Computed values

Y4Rh7Ge6 (yttrium rhodium germanide) (Cmmm, orthorhombic)
functional: DFT (r2SCAN)
total magnetic moment per atom: 0.00 μB per atom

intermetallic Co3RhIn4 (Im-3m, cubic)
functional: DFT (r2SCAN)
total magnetic moment per atom: 0.15 μB per atom

CsBeVS3 (cesium beryllium vanadium sulfide) (C2221, orthorhombic)
functional: DFT (r2SCAN)
remark: the magnetic order is undecided
total magnetic moment per atom: 0.33 μB per atom

Pd2InF7 (C2/c)
functional: DFT (r2SCAN)
total magnetic moment per atom: 0.00 μB per atom

Sc2FeRh5B2 (scandium iron rhodium boride) (P4/mbm, tetragonal)
functional: DFT (r2SCAN)
total magnetic moment per atom: 0.47 μB per atom
experimental value: saturation moment per atom = 0.33 μB (ordered Ti3Co5B2 type, maximum measured value)

FeCN3H6S2 (C2/c)
functional: r2SCAN+rVV10
total magnetic moment per atom: 0.00 μB per atom

Mn2TeSe (P-6m2, hexagonal)
functional: DFT (r2SCAN)
total magnetic moment per atom: 0.00 μB per atom

MgPo (Fm-3m)
functional: r2SCAN+rVV10
total magnetic moment per atom: 0.00 μB per atom

Cu3FeRh4O9 (copper iron rhodium oxide) (P-6m2, hexagonal)
functional: r2SCAN+U+rVV10
remark: the magnetic order is undecided
total magnetic moment per atom: 0.00 μB per atom

Ni2P2O6·10H2O (Cm)
functional: r2SCAN+rVV10
total magnetic moment per atom: 0.00 μB per atom

RuSiO5 (C2/m)
functional: r2SCAN+U
total magnetic moment per atom: 0.00 μB per atom

Mo3B (molybdenum boride) (P2/m, monoclinic)
functional: DFT (r2SCAN)
total magnetic moment per atom: 0.00 μB per atom

Se2Br (C2/m, monoclinic)
functional: r2SCAN+rVV10
total magnetic moment per atom: 0.00 μB per atom

RuVO5 (ruthenium vanadium oxide) (P2/c, monoclinic)
functional: r2SCAN+rVV10
total magnetic moment per atom: 0.00 μB per atom

Ba4Ti3TaO12 (barium titanium tantalum oxide) (P4/mmm, tetragonal)
functional: DFT (r2SCAN)
total magnetic moment per atom: 0.00 μB per atom

ThCr2Si2-type BaZn2P2
functional: HSEsol
total magnetic moment per atom: 0.00 μB per atom

Cd4P2IBr (I-42m)
functional: r2SCAN+rVV10
total magnetic moment per atom: 0.00 μB per atom

FeSnSe3 (iron tin selenide) (I-4m2, tetragonal)
functional: r2SCAN+rVV10
total magnetic moment per atom: 0.00 μB per atom

BaTa2Se2S2 (Pmm2, orthorhombic)
functional: r2SCAN+rVV10
total magnetic moment per atom: 0.00 μB per atom

HfPtGe (hafnium platinum germanide) (Pnma, orthorhombic)
functional: DFT-PBEsol
total magnetic moment per atom: 0.00 μB per atom

Cs2TiSe3 (Cmcm)
functional: DFT (r2SCAN)
total magnetic moment per atom: 0.00 μB per atom

CuZn9O10 (copper zinc oxide) (P1, triclinic)
functional: r2SCAN+U+rVV10
remark: the magnetic order is undecided
total magnetic moment per atom: 0.05 μB per atom

Ta3Te5 (tantalum telluride) (C2/m, monoclinic)
functional: DFT (r2SCAN)
total magnetic moment per atom: 0.00 μB per atom

MnRh3Sb4 (manganese rhodium antimonide) (Pmna, orthorhombic)
functional: r2SCAN+rVV10
total magnetic moment per atom: 0.00 μB per atom

BaC2 (P42/mnm)
functional: r2SCAN+rVV10
total magnetic moment per atom: 0.00 μB per atom

intermetallic CsNa2YBi2 (P1, triclinic)
functional: DFT (r2SCAN)
total magnetic moment per atom: 0.00 μB per atom

Sr2CoSe4 (strontium cobalt selenide) (Pbcm, orthorhombic)
functional: DFT (r2SCAN)
remark: the magnetic order is undecided
total magnetic moment per atom: 0.00 μB per atom

gallium(I) selenide (Ga2Se) (P21/c, monoclinic)
functional: r2SCAN+rVV10
total magnetic moment per atom: 0.00 μB per atom

intermetallic Y3MgSn2 (P312, trigonal)
functional: DFT (r2SCAN)
total magnetic moment per atom: 0.19 μB per atom

Ba3Fe2O8 (barium iron oxide) (C2/m, monoclinic)
functional: DFT (r2SCAN)
total magnetic moment per atom: 0.00 μB per atom

Tm3ScS6 (thulium scandium sulfide) (C2/m, monoclinic)
functional: DFT (r2SCAN)
remark: 4f moments left out
total magnetic moment per atom: 0.00 μB per atom

Cs4InSn2Bi (C2/c)
functional: DFT (r2SCAN)
total magnetic moment per atom: 0.00 μB per atom